[PET-OMat-S (machine-learned potential)] SrYAu2Ga2 (P-3m1): softest optical mode frequency at q = 0 (negative if unstable) = 61.86 cm^-1
[HLE17] hexagonal MgBaOPo (P6₃mc), under biaxial strain of +3% in the (0001) plane, other dimensions fixed: calculated E_g (direct) = 2.660 eV
[OFR2] tetragonal AlRh₂Nb (P4/mmm): average volume per atom = 14.3 Å³/atom
[MACE-MPA-0 (machine-learned potential)] rhombohedral Ga₅In₃P₂As₆ (R3m): softest optical mode frequency at q = 0 (negative if unstable) = 24.85 cm^-1
[r2SCAN+rVV10] trigonal TaWS₃Se (P3m1): softest optical mode frequency at q = 0 (negative if unstable) = 24.82 cm^-1
[r2SCAN+rVV10] rhombohedral Sn₂Ge₃S₂Se₃ (R3m): average volume per atom = 23.6 Å³/atom
[HISS+SOC] cubic NaSrBa₂ (F4̄3m), fixed Ba₂SrCa cell: calculated bandgap = 0.00 eV
[DFT-r2SCAN] tetragonal Be₄HgS₅ (I4̄m2), uniaxial strain ∥ [110]: -2%: average lateral strain = 0.628 %
[DFT-PBEsol] rhombohedral SnHfCd₂O₆ (R3), under biaxial strain of -1.5% in the (0001) plane: softest optical mode frequency at q = 0 (negative if unstable) = 84.13 cm^-1, orientationally averaged electronic relative permittivity ε_r,∞ = 4.923, long-wavelength index of refraction (isotropic average) = 2.219, extraordinary minus ordinary refractive index = -0.037
[DFT-HSE06] tetragonal SnRhCa (P4/nmm): softest optical mode frequency at q = 0 (negative if unstable) = 98.84 cm^-1
[SG4] tetragonal GePtO₄ (I4₁md): m_e* = 0.44 mₑ
[PET-MAD-S 1.6 (machine-learned potential)] trigonal Zn₂MgSrGe₂ (P3̄m1): elastic constant C44 = 27.24 GPa, Poisson's ratio (Voigt–Reuss–Hill average) = 0.265, longitudinal wave speed c_L in a polycrystal = 4.154 km/s, shear sound speed (polycrystalline) = 2.349 km/s, Debye temperature from elastic constants = 283.1 K
[DFT-r2SCAN] weberite-type TaLa₃O₇, uniaxial strain ∥ [010]: -3% (remark: without LO-TO splitting): ω_max(Γ) = 836 cm^-1
[DFT-r2SCAN] Sr6SSe3Te2 (C2/m): average volume per atom = 32.6 Å³/atom
[DFT-HSE06] tetragonal AlInSc₂N₄ (P4mm): E_form = -1.19 eV/atom
[DFT (LDA)] AgBO2 (C2/c) (remark: doubtful: it includes the strain energy of another functional's geometry): E_form = -1.68 eV/atom